formula  case  functional  remark  ¹¹⁵In quadrupolar coupling constant C_Q [MHz]
a-InGaZnO4 at a low density of 5.24 g/cm³  In atom (bonded to 4 O; 3.37 Å from the defect) at interstitial H (charge -1; as H on metal; nearest metals Zn at 1.7 Å, Zn at 1.8 Å, In at 3.1 Å, In at 3.4 Å and Zn at 3.7 Å)  LAK on r2SCAN geometries  such values missed their lab check, which had only other elements; a learned potential made the glass; the structure isn't a minimum in HSE06; usually not the lowest form at this charge; includes a lasting rearrangement of the glass  -329